First-principles data

ScBiSr2O6 (P21/c, No. 14) by r²SCAN+rVV10 => modulus of rigidity 78 GPa, elastic modulus 199 GPa